According to DFT (PBEsol), Zn4InAlO7 (P63/mmc) (-2.4% uniaxial strain along [1-100]) has a calculated direct gap Eg,dir of 1.200 eV.

At the hybrid DFT (HSE06) level, Sn5SSe3Te (I4mm) (+2% [001] uniaxial strain, lateral dimensions fixed) shows a calculated direct gap Eg,dir of 0.325 eV, a strain energy of 2.409 meV per atom and a σ (uniaxial, tension positive) of 1.319 GPa.

According to hybrid DFT (HSE06), Sn2H2Cl4 (P2_1/c) (under 1.5 GPa pressure) has a calculated direct gap Eg,dir of 4.256 eV and a hole conductivity effective mass (directional harmonic mean) of 1.394 mₑ.

According to HSE12, ordered GaAs0.2Sb0.8 (I-4) has a calculated direct gap Eg,dir of 1.137 eV. As measured, GaAs0.2Sb0.8 (alloy, F-43m) has a band gap of 0.68 eV (polycrystal, 300 K, optical).

At the CAM-B3LYP level, TiP2O6F2 (P-3) (at 1.5 GPa) shows a calculated direct gap Eg,dir of 7.673 eV.

According to vdW-DF2, arsenic telluride (C2/m) (remark: doubtful: a label or description may not fit the structure that was computed) has a calculated direct gap Eg,dir of 0.365 eV. In experiments on As2Te3 (monoclinic, C2/m), the band gap is 1.0 eV (0 K).

At the evGW@r2SCAN level, rubidium perrhenate (I4_1/a) (under biaxial strain of +1% in the (100) plane) shows a calculated direct gap Eg,dir of 8.407 eV.

According to DD-r2SCANH, cubic strontium titanate (Pm-3m) has a calculated direct gap Eg,dir of 4.169 eV. As measured, it has a smallest direct gap of 3.75 eV (cubic perovskite, Γ-Γ).

According to rev-vdW-DF2, CAl4Cl6O (R3m) has a calculated direct gap Eg,dir of 2.410 eV.

At the optB88-vdW level, defect chalcopyrite mercury thiogallate shows a calculated direct gap Eg,dir of 1.578 eV. Experiment gives HgGa2S4 (I-4) a smallest direct gap of 2.84 eV (thiogallate, 300 K, optical).

At the DD-PBE0 level, C2H3AuClN (P2_1/m) shows a calculated direct gap Eg,dir of 5.685 eV and a median optical transition energy E_med of 10.73 eV.

According to hybrid DFT (HSE06), Y2C3N6 (R-3c) (under biaxial strain of +2.4% in the (0001) plane) has a calculated direct gap Eg,dir of 5.317 eV, a strain energy of 5.289 meV per atom and a direction-averaged in-plane stress σip (positive for tension) of 2.288 GPa.

According to LAK, Pb5MgSe3Te3 (P3m1) (lattice fixed to that of Pb5CdSe3Te3) has a calculated direct gap Eg,dir of 1.258 eV.

At the DD-RSH-CAM level, BaSiSe3 (C2/m) shows a calculated direct gap Eg,dir of 3.860 eV.

According to optB88-vdW, Mo3Se4Te2 (P3m1) has a calculated direct gap Eg,dir of 0.535 eV.

At the HSE06+D3(BJ) level, KrF3 (P2_1/c) (under 0.5 GPa pressure) shows a calculated direct gap Eg,dir of 4.938 eV.

At the DD-PBE0 level, HfTeHI (R3m) (under +2.25% shear between [1-100] and [0001]) shows a calculated direct gap Eg,dir of 2.570 eV.

At the hybrid DFT (HSE06) level, tetragonal SiS2 (I-42d) shows a calculated direct gap Eg,dir of 4.413 eV.

At the hybrid DFT (HSE06) level, CdIn2SiO6 (R3) (+1.5% uniaxial strain along [0001]) shows a calculated direct gap Eg,dir of 2.920 eV.

According to hybrid DFT (HSE06), AgSnGaF6 (P3) has a calculated direct gap Eg,dir of 5.307 eV.

At the vdW-DF3-opt1 level, downeyite (selenium dioxide) shows a calculated direct gap Eg,dir of 3.819 eV.

At the hybrid DFT (HSE06) level, Cs2LiAlH6 (Fm-3m) (lattice fixed to that of Rb2LiAlH6) shows a calculated direct gap Eg,dir of 4.136 eV, a hole conductivity effective mass (directional harmonic mean) of 0.711 mₑ and a median optical transition energy E_med of 8.537 eV.

At the r2SCANh level, C8H6N2O2S4 (P-1) shows a calculated direct gap Eg,dir of 1.861 eV.

According to vdW-DF, cesium dichlorobromide (P6_3/mmc) has a calculated direct gap Eg,dir of 2.185 eV.